First-principles data

At the DFT-r2SCAN level, VOF3 (P21/c) shows a ρ$_{calc}$ of 3.03 g/cc, a decomposition energy (negative if stable) of -40 meV/atom and a cohesive energy E$_c$ of 4.90 eV atom⁻¹. Experimentally, VOF3 (phase not stated) has a density of 2.459 g/cm³ (293 K, pycnometry).
At the DFT-HSE06 level, Zn(N$_3$)$_2$ (zinc azide) (C2) shows an atomic volume of 15.1 Å³ per atom.
According to DFT-r2SCAN, Al$_3$Ta$_3$C (Fd$\bar{3}$m) has a ρ$_{calc}$ of 10.45 g/cc, a decomposition energy (negative if stable) of 49 meV/atom, a cohesive energy E$_c$ of 6.50 eV atom⁻¹ and an electronic DOS g(E$_F$) of 0.39 per eV per atom.
At the DFT-PBEsol level, the (100) facet of AlOs$_4$Si$_3$ (Im$\bar{3}$m) shows a surface energy of 2.57 J m-2.